Simulation summary

| Crystal | Symmetry | Functional | Result |
|---|---|---|---|
| Ruddlesden–Popper Cd2F7K3 | I4/mmm | WC | formation energy from the elements -2.4 eV/atom |
| Pd3Au3In2 | Pmmm | LDA | reflectance R at λ = 589 nm 58.97 %; optical constant n at 589 nm 2.542; extinction coefficient at 589 nm 3.498; optical constant n at 193 nm 1.485; extinction coefficient at 193 nm 1.794 |